DFT results

Task: estimate the r²SCAN result for VSb2 [I4/mcm].
Answer: plasma energy ħω_p 2.18 eV, rms electron group velocity at EF 3.02 ×10⁵ m/s, resistivity–mean free path product (ρλ) 35.2 ×10⁻¹⁶ Ω m², ωp,min 1.90 eV, ωp,max 2.65 eV and ρ × λ (best axis) 28.6 ×10⁻¹⁶ Ω m²

Task: estimate the r²SCAN result for tetragonal Hf3Cu4Sn4 [#121].
Answer: plasma energy ħω_p 0.36 eV, rms electron group velocity at EF 1.89 ×10⁵ m/s, resistivity–mean free path product (ρλ) 800 ×10⁻¹⁶ Ω m², ωp,min 0.34 eV, ωp,max 0.39 eV and ρ × λ (best axis) 762 ×10⁻¹⁶ Ω m²

Q: What does r2SCAN+rVV10 give for monoclinic YBi4S7 [#8]?
A: The plasma energy ħω_p is 2.79 eV, the rms electron group velocity at EF is 5.93 ×10⁵ m/s, the resistivity–mean free path product (ρλ) is 38.4 ×10⁻¹⁶ Ω m², the ωp,min is 0.55 eV, the ωp,max is 3.63 eV and the ρ × λ (best axis) is 23.0 ×10⁻¹⁶ Ω m².

Task: estimate the r²SCAN result for rhombohedral Ce2Ir5B2 [#166].
Answer: plasma energy ħω_p 1.71 eV, rms electron group velocity at EF 1.77 ×10⁵ m/s, resistivity–mean free path product (ρλ) 35.6 ×10⁻¹⁶ Ω m², ωp,min 1.62 eV, ωp,max 1.87 eV and ρ × λ (best axis) 28.7 ×10⁻¹⁶ Ω m²

Task: estimate the r²SCAN result for rhombohedral LaMg2Zn2Sn2 [#166].
Answer: plasma energy ħω_p 4.35 eV, rms electron group velocity at EF 7.97 ×10⁵ m/s, resistivity–mean free path product (ρλ) 22.6 ×10⁻¹⁶ Ω m², ωp,min 2.63 eV, ωp,max 4.99 eV and ρ × λ (best axis) 17.8 ×10⁻¹⁶ Ω m²

Task: estimate the r²SCAN result for tetragonal Y2MgNi [#123].
Answer: plasma energy ħω_p 4.07 eV, rms electron group velocity at EF 4.68 ×10⁵ m/s, resistivity–mean free path product (ρλ) 14.7 ×10⁻¹⁶ Ω m², ωp,min 3.23 eV, ωp,max 4.44 eV and ρ × λ (best axis) 13.2 ×10⁻¹⁶ Ω m²

Q: What does r²SCAN give for orthorhombic MgNiGa4 [#63]?
A: The plasma energy ħω_p is 5.99 eV, the rms electron group velocity at EF is 8.45 ×10⁵ m/s, the resistivity–mean free path product (ρλ) is 12.3 ×10⁻¹⁶ Ω m², the ωp,min is 4.78 eV, the ωp,max is 6.93 eV and the ρ × λ (best axis) is 9.91 ×10⁻¹⁶ Ω m².

Task: estimate the r2SCAN+rVV10 result for monoclinic SrIrSb [#12].
Answer: plasma energy ħω_p 2.35 eV, rms electron group velocity at EF 4.36 ×10⁵ m/s, resistivity–mean free path product (ρλ) 40.2 ×10⁻¹⁶ Ω m², ωp,min 2.12 eV, ωp,max 2.56 eV and ρ × λ (best axis) 34.9 ×10⁻¹⁶ Ω m²

Q: What does r²SCAN give for tetragonal TaNbMoRh [#99]?
A: The plasma energy ħω_p is 5.05 eV, the rms electron group velocity at EF is 4.68 ×10⁵ m/s, the resistivity–mean free path product (ρλ) is 9.67 ×10⁻¹⁶ Ω m², the ωp,min is 4.97 eV, the ωp,max is 5.09 eV and the ρ × λ (best axis) is 9.26 ×10⁻¹⁶ Ω m².

Q: What does r²SCAN give for orthorhombic CaLa5Pt6 [#71]?
A: The plasma energy ħω_p is 4.41 eV, the rms electron group velocity at EF is 5.83 ×10⁵ m/s, the resistivity–mean free path product (ρλ) is 15.5 ×10⁻¹⁶ Ω m², the ωp,min is 3.96 eV, the ωp,max is 4.76 eV and the ρ × λ (best axis) is 13.4 ×10⁻¹⁶ Ω m².

Q: What does r²SCAN give for Y2RhPt9 [P4/mmm]?
A: The plasma energy ħω_p is 3.72 eV, the rms electron group velocity at EF is 3.22 ×10⁵ m/s, the resistivity–mean free path product (ρλ) is 13.6 ×10⁻¹⁶ Ω m², the ωp,min is 2.31 eV, the ωp,max is 4.26 eV and the ρ × λ (best axis) is 10.9 ×10⁻¹⁶ Ω m².

Q: What does r²SCAN give for trigonal Sr2Cu4AlSi [#164]?
A: The plasma energy ħω_p is 4.71 eV, the rms electron group velocity at EF is 7.02 ×10⁵ m/s, the resistivity–mean free path product (ρλ) is 17.6 ×10⁻¹⁶ Ω m², the ωp,min is 2.29 eV, the ωp,max is 5.53 eV and the ρ × λ (best axis) is 13.3 ×10⁻¹⁶ Ω m².

Task: estimate the r2SCAN+rVV10 result for La4PTeS2 [P2/m].
Answer: plasma energy ħω_p 3.22 eV, rms electron group velocity at EF 5.06 ×10⁵ m/s, resistivity–mean free path product (ρλ) 25.2 ×10⁻¹⁶ Ω m², ωp,min 2.63 eV, ωp,max 3.52 eV and ρ × λ (best axis) 21.8 ×10⁻¹⁶ Ω m²

Q: What does r²SCAN give for orthorhombic Ca3Pd2In9 [#71]?
A: The plasma energy ħω_p is 3.89 eV, the rms electron group velocity at EF is 7.00 ×10⁵ m/s, the resistivity–mean free path product (ρλ) is 23.7 ×10⁻¹⁶ Ω m², the ωp,min is 3.41 eV, the ωp,max is 4.17 eV and the ρ × λ (best axis) is 20.7 ×10⁻¹⁶ Ω m².

Task: estimate the r²SCAN result for hexagonal Ti6MnAs2 [#189].
Answer: plasma energy ħω_p 2.50 eV, rms electron group velocity at EF 2.44 ×10⁵ m/s, resistivity–mean free path product (ρλ) 21.3 ×10⁻¹⁶ Ω m², ωp,min 1.67 eV, ωp,max 3.63 eV and ρ × λ (best axis) 10.6 ×10⁻¹⁶ Ω m²

Task: estimate the r²SCAN result for rhombohedral Li4Sc3PaS8 [#166].
Answer: plasma energy ħω_p 1.65 eV, rms electron group velocity at EF 2.25 ×10⁵ m/s, resistivity–mean free path product (ρλ) 44.3 ×10⁻¹⁶ Ω m², ωp,min 1.60 eV, ωp,max 1.73 eV and ρ × λ (best axis) 40.6 ×10⁻¹⁶ Ω m²

Task: estimate the r²SCAN result for tetragonal ScZrFeCo [#99].
Answer: plasma energy ħω_p 3.75 eV, rms electron group velocity at EF 4.73 ×10⁵ m/s, resistivity–mean free path product (ρλ) 18.0 ×10⁻¹⁶ Ω m², ωp,min 3.07 eV, ωp,max 4.04 eV and ρ × λ (best axis) 15.4 ×10⁻¹⁶ Ω m²

Task: estimate the r²SCAN result for cubic Sc2PtZn [#225].
Answer: plasma energy ħω_p 4.61 eV, rms electron group velocity at EF 5.41 ×10⁵ m/s and resistivity–mean free path product (ρλ) 13.1 ×10⁻¹⁶ Ω m²

Q: What does r²SCAN give for tetragonal TaNb2Mo5 [#139]?
A: The plasma energy ħω_p is 7.50 eV, the rms electron group velocity at EF is 8.35 ×10⁵ m/s, the resistivity–mean free path product (ρλ) is 7.67 ×10⁻¹⁶ Ω m², the ωp,min is 7.00 eV, the ωp,max is 7.74 eV and the ρ × λ (best axis) is 7.31 ×10⁻¹⁶ Ω m².

Task: estimate the r²SCAN result for Heusler DyAu2In.
Answer: plasma energy ħω_p 6.52 eV, rms electron group velocity at EF 9.47 ×10⁵ m/s and resistivity–mean free path product (ρλ) 11.6 ×10⁻¹⁶ Ω m²

Task: estimate the r²SCAN result for orthorhombic ordered Sr0.5Ca0.5Cu2 [#71].
Answer: plasma energy ħω_p 5.27 eV, rms electron group velocity at EF 7.69 ×10⁵ m/s, resistivity–mean free path product (ρλ) 14.1 ×10⁻¹⁶ Ω m², ωp,min 4.39 eV, ωp,max 5.71 eV and ρ × λ (best axis) 12.1 ×10⁻¹⁶ Ω m²

Q: What does r²SCAN give for orthorhombic Zr2Au3Zn5 [#36]?
A: The plasma energy ħω_p is 3.44 eV, the rms electron group velocity at EF is 4.37 ×10⁵ m/s, the resistivity–mean free path product (ρλ) is 19.2 ×10⁻¹⁶ Ω m², the ωp,min is 1.92 eV, the ωp,max is 4.45 eV and the ρ × λ (best axis) is 11.7 ×10⁻¹⁶ Ω m².

Task: estimate the r2SCAN+U result for Li4FeO(PO4)2 [C2/m].
Answer: plasma energy ħω_p 0.31 eV, rms electron group velocity at EF 0.61 ×10⁵ m/s, resistivity–mean free path product (ρλ) 378 ×10⁻¹⁶ Ω m², ωp,min 0.09 eV, ωp,max 0.51 eV and ρ × λ (best axis) 157 ×10⁻¹⁶ Ω m²

Q: What does r²SCAN give for orthorhombic VCr14Mn [#65]?
A: The plasma energy ħω_p is 2.03 eV, the rms electron group velocity at EF is 3.42 ×10⁵ m/s, the resistivity–mean free path product (ρλ) is 46.1 ×10⁻¹⁶ Ω m², the ωp,min is 2.02 eV, the ωp,max is 2.04 eV and the ρ × λ (best axis) is 45.3 ×10⁻¹⁶ Ω m².